First-principles data

Within r2SCAN, Ba2UMnS2O4 (I4/mmm) is found to have a computed E_gap of 1.06 eV.
Within vdW-DF3-opt1, MgIn2ZnSn2 (Ibam) is found to have a D(E) averaged from about 0.4 eV below to about 0.4 eV above EF of 0.398 states/eV per atom.
Y2Sb (Pnma) was studied in AM05, where its computed E_gap equals 0.00 eV.
Within r2SCAN, the (11-20) Rb4SSe surface (R-3m) (thickness t = 11.0 Å) is found to have a surface formation energy of 0.25 J m⁻².
The point defect Va(F)× (site 2 of 2) in AgVF6 (P42/mcm) (calculated in a cell of 32 atoms) was studied in r2SCAN, where its average outward movement of the atoms coordinating the defect site equals 0.482 Å and its maximum host-atom displacement equals 0.644 Å.
Within r2SCAN-L, a neutral Ga vacancy (site 1 of 3) in Ga6PAs5 (P-4m2) (24-atom cell, from the pure elements) (remark: doubtful: it includes the strain energy of another functional's geometry) is found to have a defect formation energy of 3.44 eV.
CoPt2Pd (P4/mmm) was studied in r2SCAN, where its lattice parameter a equals 2.714 Å, its length of lattice vector c equals 7.718 Å, its theoretical density equals 16.22 g/cm3, its mean NN distance equals 2.646 Å and its shortest nearest-neighbor distance equals 2.623 Å.
The point defect Te(Se) (next to 1 Sn and 2 Zr) in ZrSnS2Se2 (C2/m) (on 1 of 8 sublattice sites) was studied in SOGGA (remark: doubtful: it includes the strain energy of another functional's geometry), where its substitution energy E_sub equals 0.52 eV.
Within HSE06, Ge substituting for Sn in Cd2SnO4 (Pbam) (1 in 4) is found to have a computed widest band gap in the vicinity of the Fermi level of 2.140 eV and a computed E_gap (HOMO-LUMO) of 2.140 eV.
Within HSE06+BSE, Ra2ScSbO6 (Fm-3m) is found to have an exciton binding energy (lowest direct state) of 0.466 eV and a real part of the complex refractive index at 589 nm with excitonic effects of 2.176.
Zr2TiN2 (C2/m) was studied in PBEsol, where its average volume per atom equals 13.2 Å3/atom.
Within r2SCAN+SOC, the (110) Y3Au2Ga surface (P4/mmm) (thickness t = 10.0 Å) (remark: doubtful: it includes the strain energy of another functional's geometry) is found to have a surface formation energy of 1.08 J m⁻².
Within r2SCAN, a neutral F vacancy in MnVP2O8F2 (P-1) (28-atom cell, from the pure elements) is found to have a defect formation energy of 3.23 eV.
Within r2SCAN, VTe4 (P4/nbm) is found to have a net magnetization of 0.24 Bohr magnetons per atom.
the (010) HgZnSeTe surface (Pmn21) (thickness t = 8.7 Å) was studied in LDA, where its conduction band minimum below the vacuum level equals 4.09 eV.
Within HSE06, Al substituting for Ir in Ca4IrO6 (R-3c) (1 in 4) (remark: doubtful: the run may have ended in a false, metastable or unconverged electronic or spin state) is found to have a computed widest band gap in the vicinity of the Fermi level of 1.900 eV, a computed E_gap (HOMO-LUMO) of 0.287 eV and a maximum spin magnetic moment on a single atom of 0.940 μ_B.
Within PBE0, Sn substituting for P in Zn2MnPN4 (Fmm2) (1 in 4) (remark: doubtful) is found to have a computed widest band gap in the vicinity of the Fermi level of 0.748 eV, a net spin magnetisation per cell of 0.250 μ_B and a maximum spin magnetic moment on a single atom of 3.906 μ_B.
As measured, bulk AgCl (Fm-3m) has a band gap of 3.33 eV. Within rev-vdW-DF2, the (11-20) AgCl surface (R3m) (thickness t = 4.2 Å) is found to have a computed E_gap of 2.05 eV.
Within r2SCAN, the point defect Zn(Ta) in fergusonite GdTaO4 (C2/c) (on 1 of 8 sublattice sites) is found to have a net spin magnetisation per cell of 59 μ_B and a maximum spin magnetic moment on a single atom of 6.933 μ_B.
The point defect Sb(S) (site 1 of 2) in a sheet of TiS2I2 (on 1 of 12 sublattice sites) was studied in HSE06 (remark: doubtful), where its computed widest band gap in the vicinity of the Fermi level equals 0.852 eV.
Within PBEsol, the point defect Va(S)× in Y2SSe2 (Cmcm) (calculated in a cell of 30 atoms) (remark: doubtful: the moment doesn't fit the electron count, so bands are partly filled on this k-mesh) is found to have a net spin magnetisation per cell of 0.888 μ_B and a maximum spin magnetic moment on a single atom of 0.056 μ_B.
Within HSE06, the (100) NbNi2Al5 surface (I4/mmm) (thickness t = 7.9 Å) is found to have a D(E) averaged from about 0.2 eV below to about 0.2 eV above EF of 0.267 states/eV per atom.
A slab cut parallel to the (10-10) plane of Fe3Ga (approx. thickness 13 Å, Co instead of the outermost Fe) was studied in PBEsol, where its D(E) averaged from about 0.2 eV below to about 0.2 eV above EF equals 0.776 states/eV per atom, its spin polarisation in the vicinity of the Fermi level equals -16.43 % and its maximum spin magnetic moment on a single atom equals 2.309 μ_B.
Ba3W2O9 (R-3c) was studied in HSE06, where its computed E_gap equals 5.07 eV.